compound, symmetry, case, functional, remark, result
α-quartz silica, "P3_221, No. 154", "interstitial Fe atom, net spin 3 μB at charge -1 and 2 μB at charge -2, in a metastable form at charge -2", DFT (r2SCAN), one vibration describes it poorly; from an extrapolated curve; such values missed their lab check, "Huang–Rhys factor on the q = -2 potential energy surface, starting from the q = -1 structure 79"
β-silicon nitride, -, "Si-site P, net spin 1 μB at charge 0 and 0 μB at charge -1, in a metastable form at charge 0", DD-r²SCAN, one charge is never the lowest (negative U); it has rearranged away from the named sites; one vibration describes it poorly; such values missed their lab check, "Huang–Rhys factor on the q = 0 potential energy surface, starting from the q = -1 structure 33; effective vibrational quantum ħΩ at charge 0 along the generalized coordinate Q between charge states 0 and -1 68 meV; Huang–Rhys factor on the q = -1 potential energy surface, starting from the q = 0 structure 58; effective vibrational quantum ħΩ at charge -1 along the generalized coordinate Q between charge states 0 and -1 46 meV; PL band width W(0 K) for hole capture by the -1 state 0.52 eV"
HfO2 (hafnia), "Pca2_1, No. 29", "vacant Hf site, net spin 0 μB at charge -2 and 1 μB at charge -3, in a metastable form at charge -3", HISS, a lower electronic state was found; one charge is never the lowest (negative U); one vibration describes it poorly; from an extrapolated curve; such values missed their lab check, "Huang–Rhys factor on the q = -3 potential energy surface, starting from the q = -2 structure 100"
InGaZnO4 (IGZO), "P2/m, No. 10", "pair made of O-site N and a vacant O site, with its cations ordered, on the O site with 2 Ga + 2 Zn neighbours at a mean 2.03 Å and the O site with 3 In + 1 Zn neighbours at a mean 2.12 Å, net spin 0 μB at charge +3 and 1 μB at charge +2", DFT (r2SCAN), one charge is never the lowest (negative U); a lower electronic state was found; the pair isn't bound at some charges; an unsure charge correction; one charge would lose its carrier to a band; one vibration describes it poorly; from an extrapolated curve; such values missed their lab check, "Huang–Rhys factor on the q = +2 potential energy surface, starting from the q = +3 structure 130"
diamond cubic silicon, "Fd-3m, No. 227", "interstitial Ge atom, net spin 1 μB at charge +1 and 0 μB at charge 0, in a metastable form at charge 0", DD-r²SCAN, one charge is never the lowest (negative U); one vibration describes it poorly; from an extrapolated curve; such values missed their lab check, "Huang–Rhys factor on the q = 0 potential energy surface, starting from the q = +1 structure 27"
α-aluminum oxide, "R-3c, No. 167", "interstitial Ru atom, net spin 2 μB at charge 0 and 1 μB at charge -1", hybrid DFT (HSE06), the spin is unsure; a lower electronic state was found; one charge is never the lowest (negative U); one vibration describes it poorly; such values missed their lab check, "Huang–Rhys factor on the q = 0 potential energy surface, starting from the q = -1 structure 84; effective vibrational quantum ħΩ at charge 0 along the generalized coordinate Q between charge states 0 and -1 25 meV; effective vibrational quantum ħΩ at charge -1 along the generalized coordinate Q between charge states 0 and -1 28 meV; PL band width W(0 K) for hole capture by the -1 state 0.56 eV"
zinc-blende Si0.5Ge0.5, -, "interstitial B atom, an ordered alloy, net spin 0 μB at charge +1 and 1 μB at charge 0, in a metastable form at charge 0", HISS, one charge is never the lowest (negative U); one vibration describes it poorly; such values missed their lab check, "Huang–Rhys factor on the q = +1 potential energy surface, starting from the q = 0 structure 22; effective vibrational quantum ħΩ at charge +1 along the generalized coordinate Q between charge states +1 and 0 22 meV; effective vibrational quantum ħΩ at charge 0 along the generalized coordinate Q between charge states +1 and 0 21 meV"
wurtzite gallium nitride, -, "interstitial F atom, net spin 0 μB at charge +1 and 1 μB at charge 0", HISS, a lower electronic state was found; one charge is never the lowest (negative U); one vibration describes it poorly; from an extrapolated curve; such values missed their lab check, "Huang–Rhys factor on the q = 0 potential energy surface, starting from the q = +1 structure 120"
zinc-blende indium phosphide, "F-43m, No. 216", "vacant P site, net spin 1 μB at charge +2 and 0 μB at charge +1", DD-r²SCAN, one charge is never the lowest (negative U); one vibration describes it poorly; from an extrapolated curve; such values missed their lab check, "Huang–Rhys factor on the q = +2 potential energy surface, starting from the q = +1 structure 100"